DFT results

According to r2SCAN, orthorhombic KSrP (No. 62) has a D_calc of 2.73 g/cm³, an energy relative to the most stable decomposition products of -57 meV/atom and a cohesive energy per atom of 2.93 eV atom⁻¹.
According to PBEsol, orthorhombic SrLaAu3 (No. 63) has a D_calc of 10.50 g/cm³, an energy relative to the most stable decomposition products of 32 meV/atom and a Fermi-level density of states of 0.50 per eV per atom.
At the r2SCAN level, Ba2AgO3 (Immm) shows a D_calc of 6.56 g/cm³, an energy relative to the most stable decomposition products of -46 meV/atom and a Fermi-level density of states of 0.10 per eV per atom.
According to r2SCAN, LiCo(PO4)(OH) (P-1) has a D_calc of 3.73 g/cm³, an energy relative to the most stable decomposition products of -7 meV/atom and a cohesive energy per atom of 4.84 eV atom⁻¹.
According to r2SCAN+rVV10, tetragonal HgIn2Se4 (No. 82) has a D_calc of 6.20 g/cm³, an energy relative to the most stable decomposition products of -22 meV/atom and a cohesive energy per atom of 2.98 eV atom⁻¹. As measured, HgIn2Se4 (I-4) has a density of 6.3 g/cm³ (defect chalcopyrite).
At the r2SCAN level, HfGe (Pnma) shows a D_calc of 11.49 g/cm³, an energy relative to the most stable decomposition products of 2 meV/atom, a cohesive energy per atom of 5.81 eV atom⁻¹ and a Fermi-level density of states of 0.17 per eV per atom.
At the r2SCAN level, CrSi (P213) shows a D_calc of 5.39 g/cm³, an energy relative to the most stable decomposition products of 70 meV/atom, a cohesive energy per atom of 4.25 eV atom⁻¹ and a Fermi-level density of states of 0.39 per eV per atom. Experimentally, it has a density of 5.43 g/cm³ (cubic, theoretical density).
At the r2SCAN+rVV10 level, monoclinic AgHgSbSe2 (No. 11) shows a D_calc of 6.87 g/cm³, an energy relative to the most stable decomposition products of 128 meV/atom and a cohesive energy per atom of 2.49 eV atom⁻¹.
According to r2SCAN, ThCoSi3 (I4mm) has a D_calc of 7.63 g/cm³, an energy relative to the most stable decomposition products of -19 meV/atom, a cohesive energy per atom of 5.57 eV atom⁻¹ and a Fermi-level density of states of 0.31 per eV per atom.
At the r2SCAN level, tetragonal Li2BeGeS4 (No. 121) shows a D_calc of 2.56 g/cm³, an energy relative to the most stable decomposition products of 43 meV/atom and a cohesive energy per atom of 3.88 eV atom⁻¹.
At the r2SCAN level, Sc5GeS5 (C2/m) shows a D_calc of 3.48 g/cm³, an energy relative to the most stable decomposition products of 6 meV/atom, a cohesive energy per atom of 5.50 eV atom⁻¹ and a Fermi-level density of states of 0.21 per eV per atom.
According to r2SCAN+U, triclinic ScV2O6 (No. 2) has a D_calc of 4.00 g/cm³ and an energy relative to the most stable decomposition products of 59 meV/atom.
According to r2SCAN, monoclinic K4Na2TeO6 (No. 14) has a D_calc of 3.54 g/cm³, an energy relative to the most stable decomposition products of -27 meV/atom and a cohesive energy per atom of 3.51 eV atom⁻¹.
At the r2SCAN level, MAX-phase V2GaN shows a D_calc of 6.61 g/cm³, an energy relative to the most stable decomposition products of 7 meV/atom, a cohesive energy per atom of 5.11 eV atom⁻¹ and a Fermi-level density of states of 0.68 per eV per atom.
At the r2SCAN level, orthorhombic ErFeIr (No. 74) shows a D_calc of 13.62 g/cm³, an energy relative to the most stable decomposition products of 9 meV/atom and a Fermi-level density of states of 0.52 per eV per atom.
At the r2SCAN level, VCo (Cmmm) (no spin) shows a D_calc of 7.97 g/cm³, a cohesive energy per atom of 4.71 eV atom⁻¹ and a Fermi-level density of states of 1.226 per eV per atom.
At the r2SCAN level, hexagonal ErPt3Ga2 (No. 194) shows a D_calc of 14.65 g/cm³, an energy relative to the most stable decomposition products of -24 meV/atom and a Fermi-level density of states of 0.32 per eV per atom.
At the r2SCAN+rVV10 level, orthorhombic Li2MgCl4 (No. 74) shows a D_calc of 2.16 g/cm³, an energy relative to the most stable decomposition products of -1 meV/atom and a cohesive energy per atom of 3.64 eV atom⁻¹.
At the r2SCAN level, tetragonal AgAu7Al2 (No. 139) shows a D_calc of 14.20 g/cm³, an energy relative to the most stable decomposition products of 5 meV/atom, a cohesive energy per atom of 3.59 eV atom⁻¹ and a Fermi-level density of states of 0.29 per eV per atom.
According to r2SCAN+rVV10, tetragonal ZnBeTe2 (No. 115) has a D_calc of 5.41 g/cm³, an energy relative to the most stable decomposition products of 18 meV/atom and a cohesive energy per atom of 3.11 eV atom⁻¹.
At the r2SCAN level, cubic Ni3In7 (No. 229) shows a D_calc of 8.40 g/cm³, an energy relative to the most stable decomposition products of -17 meV/atom, a cohesive energy per atom of 3.25 eV atom⁻¹ and a Fermi-level density of states of 0.21 per eV per atom.
At the r2SCAN+rVV10 level, Rh2InTe (P21/c) shows a D_calc of 10.00 g/cm³, an energy relative to the most stable decomposition products of 51 meV/atom, a cohesive energy per atom of 4.62 eV atom⁻¹ and a Fermi-level density of states of 0.30 per eV per atom.
According to r2SCAN, cubic Nd2Sn2O7 (No. 227) has a D_calc of 7.08 g/cm³ and an energy relative to the most stable decomposition products of -123 meV/atom.
At the r2SCAN level, NiSnSb (P21/c) shows a D_calc of 8.02 g/cm³, an energy relative to the most stable decomposition products of 32 meV/atom, a cohesive energy per atom of 3.63 eV atom⁻¹ and a Fermi-level density of states of 0.29 per eV per atom.
According to r2SCAN+U, rhombohedral HfVI6 (No. 146) has a D_calc of 5.20 g/cm³ and an energy relative to the most stable decomposition products of -7 meV/atom.
According to r2SCAN+rVV10, orthorhombic Sr3Pd4As4 (No. 47) has a D_calc of 6.99 g/cm³, an energy relative to the most stable decomposition products of -2 meV/atom, a cohesive energy per atom of 4.25 eV atom⁻¹ and a Fermi-level density of states of 0.30 per eV per atom.
At the r2SCAN level, tetragonal Ba2NbO4 (No. 139) shows a D_calc of 6.36 g/cm³, an energy relative to the most stable decomposition products of 6 meV/atom, a cohesive energy per atom of 6.15 eV atom⁻¹ and a Fermi-level density of states of 0.30 per eV per atom.
At the r2SCAN+D4 level, Au2Bi (Fd-3m) shows a D_calc of 15.68 g/cm³, an energy relative to the most stable decomposition products of 19 meV/atom and a Fermi-level density of states of 0.21 per eV per atom. Experimentally, Au2Bi (Fd-3m) has a density of 15.5 g/cm³ (maldonite, natural mineral).
According to r2SCAN, orthorhombic Li2SiO3 (No. 36) has a D_calc of 2.55 g/cm³, an energy relative to the most stable decomposition products of -42 meV/atom and a cohesive energy per atom of 5.44 eV atom⁻¹. Experiment gives Li2SiO3 (Cmc21) a density of 2.48 g/cm³.
According to r2SCAN, alpha-TeO2 has a D_calc of 5.86 g/cm³ and a cohesive energy per atom of 3.71 eV atom⁻¹. Experiment gives TeO2 (P41212) a density of 5.9 g/cm³ and a cohesive energy of 3.57 eV per atom (heats of formation).
According to r2SCAN, Cs2Rb5O2Br3 (I4/mmm) has a D_calc of 3.67 g/cm³, an energy relative to the most stable decomposition products of 4 meV/atom and a cohesive energy per atom of 2.79 eV atom⁻¹.
At the r2SCAN level, hexagonal ZrRh6Ge3P (No. 187) shows a D_calc of 9.82 g/cm³, an energy relative to the most stable decomposition products of 32 meV/atom, a cohesive energy per atom of 5.58 eV atom⁻¹ and a Fermi-level density of states of 0.45 per eV per atom.